First-principles data

| compound | space group | theory | modulus of rigidity [GPa] | Young's modulus [GPa] |
|---|---|---|---|---|
| Ag7MnTiV7O8F32 | P1 | DFT-r2SCAN | 13 | 35 |